DFT results

At the HSE06//r²SCAN+rVV10 level, the removal of one surface atom as Si(g) on monolayer-H-terminated 4H-SiC(000-1), one H per surface C atom, after adsorbing 12.2 O per nm² (surface unit cell of 0.98 nm²) (remark: not checked against measurements; a rebuilt layer, which a real surface needn't reach; an upper bound; on the hexagonally stacked one of this polytype's two terraces) shows a removal energy at the easiest site found, with any ligands taken from the surface of 12.86 eV. At the HSE06//r²SCAN+rVV10 level, the removal of one surface atom as GeCl2(g) on H-terminated Ge(111) (one H per top Ge atom) with 7.2 H per nm² replaced by Cl (surface unit cell of 1.25 nm²) (remark: not checked against measurements; an upper bound) shows a removal energy at the easiest site found, with any ligands taken from the surface of 3.37 eV. According to HSE06//r²SCAN+rVV10, the removal of one surface atom as GaH3(g) on initially bare GaAs(110), after adsorbing 13.3 H per nm² (1.35 nm² cell) (remark: not checked against measurements; a rebuilt layer, which a real surface needn't reach; an upper bound) has a removal energy at the easiest site found, with any ligands taken from the surface of 2.11 eV.